Calculated properties

Ba3Si2B6O16 in #2, F substitutional on O (FO), 2i position, fractional coordinates 0.2, 0.32, 0.99 by hybrid DFT (HSE06) -> ε(−/+) − E_v 4.76 eV, E_c − ε(−/+) 2.61 eV
hafnium silicate (HfSiO4) in #141, H–vacancy defect pair (H_i–Vac_Si) by PBE0 (remark: the host may rearrange around v_Si–H_i(+1); v_Si(0) can rearrange into a lower defect; v_Si can rearrange into a lower defect) -> association energy (energy released on pairing) for Vac_Si^× + H_i^• → (Vac_Si–H_i)^• 2.61 eV
Ag0.2Cu1.8ZnSnS4 in I-42m, random alloy by DFT (r2SCAN) -> average first-neighbour Ag–S interatomic distance 2.50 Å, average first-neighbour Cu–S interatomic distance 2.30 Å
cuprous oxide (Cu2O) in #224, oxygen–copper divacancy (VO–VCu) by hybrid DFT (HSE06) (remark: the host may rearrange around v_Cu(0)) -> association energy (energy released on pairing) for Fermi energy at the valence band edge -0.08 eV, association energy (energy released on pairing) for neutral pair from neutral constituents -0.08 eV
cubic pyrochlore yttrium pyrogermanate, Mg substitutional on Y (MgY) by hybrid DFT (HSE06) (remark: further charges may be stable) -> ε(0/+) − E_v 0.15 eV, E_c − ε(0/+) 5.04 eV, ε(−/0) − E_v 0.77 eV, E_c − ε(−/0) 4.41 eV
iron diselenide (FeSe2) in #205, neutral Fe vacancy defect (VFe), Fe-rich conditions by DFT (r2SCAN) -> E_f 1.8 eV
BaNi2 in P21/m by r²SCAN+rVV10 -> net spin moment 0.4 μ_B/atom
Re2Se3S in P-1 by r²SCAN+rVV10 -> theoretical minimum direct band gap with spin-orbit coupling 1.12 eV
(011)-oriented Rb2AgVS4 surface in #70, top layer Rb, then S by r²SCAN+rVV10 -> surface energy per unit area 0.2 J m-2
silicon diselenide (SiSe2) in #140, As substitutional on Si (AsSi), defect formation energy minimized over growth conditions by r²SCAN+rVV10 with HSE06 band edges -> defect formation enthalpy with the Fermi energy at midgap 1.06 eV
BeGeN2 in #122, Ge on the N site (GeN), Δμ from equilibrium with the host's decomposition products by r²SCAN with HSE06 band edges -> charge-state +3 formation energy (E_F at the VB maximum) 2.73 eV, charge-state +2 formation energy (E_F at the VB maximum) 3.60 eV, charge-state +1 formation energy (E_F at the VB maximum) 4.78 eV, charge-state 0 formation energy (E_F at the VB maximum) 6.73 eV, charge-state -1 formation energy (E_F at the VB maximum) 9.72 eV
gallium nitride (GaN), Cd–C defect pair (CdGa–CN) by hybrid DFT (HSE06) -> ε(−/2+) − E_v 1.02 eV, E_c − ε(−/2+) 2.17 eV, ε(2−/−) − E_v 2.24 eV, E_c − ε(2−/−) 0.96 eV
SrIn2P2 in #194, self-trapped hole (STH) by r²SCAN+rVV10 (remark: no self-trapped carrier was found) -> self-trapping energy 0.00 eV
UFe2Si2 in I4/mmm, (001) surface, ending in half a plane of U over Si by DFT (r2SCAN) -> work function 3.2 eV
monoclinic zirconia in #14, F–Ca defect pair (FO–CaZr) by PBE0 (remark: the host may rearrange around Ca_Zr–F_O(+1)) -> ε(−/+) − E_v 1.50 eV
La3Se4 in I-43d, (110) surface, ending in half a plane of La over Se by r²SCAN+rVV10 -> avg. surface energy γ_s 0.92 J m-2, mean surface stress (f_xx + f_yy)/2 (tension positive) 0.1 N/m
MgCd4O5 in I-4, (110) surface, ending in half a plane of O over Cd and O, from the bulk band edges by hybrid DFT (HSE06) -> ionisation energy 6.4 eV
(0001)-oriented Nb4VS8 surface in #194, top layer a half-occupied layer of V, then 4 S by DFT (r2SCAN) -> isotropic part of the surface stress tensor (positive for tension) -0.3 N/m
CuAlS2 in P-4m2, S vacancy by r²SCAN with HSE06 band edges -> ε(0/2+) − E_v 0.39 eV, E_c − ε(0/2+) 2.37 eV, ε(−/0) − E_v 1.74 eV, E_c − ε(−/0) 1.02 eV
Ti2Ir2BiAs in #6, Ti vacancy defect (VTi), Wyckoff position 1b at (0.61, 0.5, 0.88) by hybrid DFT (HSE06) -> ε(2−/−) − E_v 0.34 eV, E_c − ε(2−/−) 0.90 eV, ε(3−/2−) − E_v 0.35 eV, E_c − ε(3−/2−) 0.90 eV, ε(4−/3−) − E_v 0.48 eV, E_c − ε(4−/3−) 0.76 eV
alpha-quartz silica in #154, O–Hf defect pair (O_i–Hf_Si) by PBE0 -> association energy (energy released on pairing) for Hf_Si^× + O_i^× → (Hf_Si–O_i)^× 0.32 eV, association energy (energy released on pairing) for Hf_Si^× + O_i′ → (Hf_Si–O_i)′ 0.91 eV, association energy (energy released on pairing) for Hf_Si^× + O_i′′ → (Hf_Si–O_i)′′ 1.12 eV
SnMoO4 in #109, neutral Mo vacancy defect (VMo), Mo-rich conditions by DFT (r2SCAN) -> energy of formation with atoms fixed at their unrelaxed positions 8.07 eV, variation of the total magnetic moment -6 μ_B
(100)-oriented BaPdSi surface in #198, top layer Pd, then Ba by DFT (r2SCAN) -> isotropic part of the surface stress tensor (positive for tension) 0.3 N/m
Tl4SnS3 in #130 by r²SCAN+rVV10 -> theoretical minimum direct band gap with spin-orbit coupling 0.54 eV
(001)-oriented Gd8Sn3O8 surface in #12, top layer a half-occupied layer of Sn, then O by DFT (r2SCAN) -> work function 3.1 eV
La2Sn2O7 in Fd-3m by DFT (r2SCAN) -> Sn–O nearest-neighbor distance 2.08 Å, La–O nearest-neighbor distance 2.32 Å
zinc-blende CdSe in F-43m by r²SCAN+rVV10 -> Cd–Se nearest-neighbor distance 2.64 Å
ScMgPd2Ga2 in P-3m1, (0001) surface, ending in half a plane of Mg over PdGa by DFT (r2SCAN) -> isotropic part of the surface stress tensor (positive for tension) 0.2 N/m
NiCoCr4S8 in F-43m, (310) surface, ending in half a plane of S over Cr (out of NiCoCr2), half a plane of S, half a plane of Cr2S4, half a plane of S, NiCoCr (out of NiCoCr2), half a plane of S and Cr2S4 by DFT (r2SCAN) -> Cr magnetic moment (topmost sites, within atomic spheres) 2.31 μ_B, Ni magnetic moment (topmost sites, within atomic spheres) 0.91 μ_B, Co magnetic moment (topmost sites, within atomic spheres) 2.36 μ_B
(110)-oriented trirutile copper(II) tantalate surface, top layer 3 O, then Cu2Ta4O6 by DFT (r2SCAN) -> work function 6.3 eV
tricalcium tungstate (Ca3WO6) in #14, (010) slab, top layer O, then O and CaO by DFT (r2SCAN) -> shift of the outer O atoms toward the vacuum, relative to the slab midplane -0.17 Å
1T-titanium disulfide in #164, Cl substitutional on S (ClS), defect formation energy minimized over growth conditions by r²SCAN+rVV10 with HSE06 band edges -> defect formation enthalpy with the Fermi energy at midgap -0.06 eV